Q: What does r2SCAN give for the Cr3Cu2S8Ta (0001) surface (R-3m, rhombohedral) (half a layer of S termination above Cu)?
A: The electron work function is 5.4 eV.

Task: estimate the r2SCAN result for the (110) surface of La2Ir2O7 (Fd-3m) (ending in LaIrO3 over 2 O).
Answer: electron work function 4.2 eV

Q: What does r2SCAN+U give for the CO5Ti4 (001) surface (C2/m, monoclinic) (O termination above O and Ti)?
A: The electron work function is 5.6 eV.

Task: estimate the r2SCAN result for the Be13Ca (111) surface (Fm-3c, cubic) (3 Be termination above Be).
Answer: electron work function 4.6 eV

Task: estimate the r2SCAN result for the InO5V2 (100) surface (Cmcm, orthorhombic) (InO5V2 termination above InO5V2).
Answer: electron work function 4.2 eV

Task: estimate the r2SCAN result for the BGdNi4 (10-10) surface (P6/mmm, hexagonal) (NiB termination above 4 Ni).
Answer: electron work function 5.1 eV

As measured, Mg (P63/mmc) has a work function of 3.7 eV (photoelectric).
Task: estimate the r2SCAN result for the (100) face of magnesium (Mg) (I4/mmm, tetragonal) (half a layer of Mg termination above Mg).
Answer: electron work function 3.6 eV

Q: What does r2SCAN give for the Rh5Sb5Ta4 (120) surface (I-4, tetragonal) (Rh5Sb5Ta4 termination above Rh5Sb5Ta4)?
A: The electron work function is 4.4 eV.

Task: estimate the r2SCAN result for the BaPtSi (110) surface (P213, cubic) (Ba termination above BaPtSi).
Answer: electron work function 2.1 eV

Task: estimate the r2SCAN result for the Ca3P14Si8 (010) surface (P21/c, monoclinic) (Ca termination above P).
Answer: electron work function 4.0 eV

Q: What does r2SCAN give for the Al8Fe4Y (101) surface (I4/mmm, tetragonal) (Al termination above YFe2Al2)?
A: The electron work function is 4.1 eV.

Task: estimate the r2SCAN result for the (001) surface of ZrPtSi (Pnma) (ending in Pt over Si).
Answer: electron work function 4.3 eV